Calculated properties

MgBe(BH4)4 (space group P-4, tetragonal)
functional: DFT-r2SCAN
calculated density: 0.97 g cm⁻³
cohesive energy of the solid: 3.22 eV/atom

V2O3 (space group C2/c)
functional: DFT-r2SCAN
ΔHf: -2.65 eV/atom
expt.: V2O3 (hexagonal, R-3c): formation enthalpy -1218.8 kJ/mol (298 K)

wolframite indium orthoniobate
functional: DFT-r2SCAN
electronic dielectric permittivity εel (r2SCAN meta-GGA): 4.83

LiAsTeS (space group Pm, monoclinic)
functional: r²SCAN+D4
volume per atom: 23.7 Å^3/atom

LiRuIn2 (space group Fm-3m, cubic)
functional: DFT-r2SCAN
shear modulus G: 45 GPa
Young modulus: 119 GPa

AcSbTe (space group P4/nmm, tetragonal)
functional: DFT-r2SCAN
calculated density: 7.68 g cm⁻³
ΔE vs. competing phases: 9 meV per atom
cohesive energy of the solid: 4.26 eV/atom
N(EF): 0.15 per eV per atom

K2Co2Sb2Cl (space group I4/mmm, tetragonal)
functional: DFT-r2SCAN
volume per atom: 24.6 Å^3/atom

Ba3CuPdO5 (space group Cmmm)
functional: DFT-r2SCAN
calculated density: 6.17 g cm⁻³
cohesive energy of the solid: 4.83 eV/atom

Nb2VO4 (space group P-3m1, trigonal)
functional: DFT-r2SCAN
site magnetic moment (max.): 2.09 μB
μ_0M_s: 0.00 T
energy by which FM order is favored over the best competing order: -257 meV per magnetic atom

Tl3SbTeSe2 (space group P212121)
functional: r²SCAN+rVV10
calculated band gap: 1.09 eV

NaCaLaF6 (space group P3, trigonal)
functional: DFT-HSE06
volume per atom: 13.5 Å^3/atom

BaMg4SiP2 (space group P4/mmm)
functional: DFT-r2SCAN
volume per atom: 23.1 Å^3/atom

Na4NiO4 (space group P-1)
functional: DFT-r2SCAN
μ_0M_s: 0.00 T
energy by which FM order is favored over the best competing order: -11 meV per magnetic atom

RaHfO3 (space group Pm-3m, cubic), start: r²SCAN
functional: G0W0@r²SCAN
min. Eg^dir (G0W0, r2SCAN start): 5.79 eV
ΔEg (direct minus fundamental, G0W0 from r²SCAN): 0.10 eV

Cr5B3 (space group I4/mcm, tetragonal)
functional: DFT-r2SCAN
calculated band gap: 0.00 eV
expt.: band gap 0 eV (metallic, no gap)

β-sodium aluminum dioxide
functional: DFT-r2SCAN
volume per atom: 12.3 Å^3/atom

LuCoC2 (space group Amm2, orthorhombic)
functional: DFT-r2SCAN
magnetic moment: 0.00 μB/atom

ThGeF8 (space group P21/m, monoclinic)
functional: r²SCAN+rVV10
bulk modulus B0: 63 GPa

Lu10Mn12CuC18 (space group I-43m)
functional: DFT-r2SCAN
remark: the magnetic order is undecided
site magnetic moment (max.): 1.69 μB
μ_0M_s: 0.02 T
absolute value of the spin polarization at EF: 40 %
energy by which FM order is favored over the best competing order: -143 meV per magnetic atom

Sc2Mo2AlC3 (space group P63/mmc, hexagonal)
functional: DFT-r2SCAN
ΔHf: -0.39 eV/atom

ZnO (space group F-43m)
functional: DFT-HSE06
calculated minimum direct band gap: 2.41 eV
expt.: band gap 3.27 eV (zinc blende)

Na5Ni2O7 (space group C2/m, monoclinic)
functional: r²SCAN+U
calculated density: 2.91 g cm⁻³
ΔE vs. competing phases: 211 meV per atom
N(EF): 0.33 per eV per atom

BiCuP2Se6 (space group P-31c, trigonal)
functional: r²SCAN+D4
calculated density: 5.41 g cm⁻³
ΔE vs. competing phases: 19 meV per atom

Tl2AgGaF6 (space group Fm-3m, cubic)
functional: DFT-HSE06
ΔHf: -2.12 eV/atom

Fe2Pd4GaSb (space group R-3m), double counting: fixed, kelvin: 600
functional: PBEsol+DMFT at 600 K with a fixed double counting
spectral weight on magnetic ions normalised to the total at the poorer edge of the DMFT energy gap, assigned 0 if there is no gap or a broad band sets it: 0.0 %

vanadium(IV) fluoride (space group Ima2, orthorhombic)
functional: r²SCAN+U
calculated density: 2.35 g cm⁻³
ΔE vs. competing phases: 21 meV per atom
expt.: VF4 (hexagonal): density 3.15 g/cm³

RbGaS2 (space group C2/c, monoclinic)
functional: r²SCAN+rVV10
calculated density: 3.28 g cm⁻³
ΔE vs. competing phases: 54 meV per atom
cohesive energy of the solid: 3.71 eV/atom

B5C2 (space group C2/m)
functional: DFT-r2SCAN
ΔHf: 0.01 eV/atom

yttrium ruthenate pyrochlore
functional: DFT-r2SCAN
spin polarisation of the current along its most favourable direction: 0.0 %
max. AM spin splitting: 0.00 eV
mean altermagnetic band splitting: 0.000 eV
stabilization energy of the best altermagnetic state over the best non-altermagnetic state: 0.0 meV per magnetic atom

Cs3Ni2I7 (space group I4/mmm)
functional: r²SCAN+rVV10
calculated density: 5.06 g cm⁻³
ΔE vs. competing phases: 54 meV per atom
cohesive energy of the solid: 2.88 eV/atom

SnCl4 (space group P21/c)
functional: r²SCAN+rVV10
volume per atom: 29.8 Å^3/atom

Zr5Sb3Se (space group P63/mcm)
functional: DFT-r2SCAN
magnetic moment: 0.00 μB/atom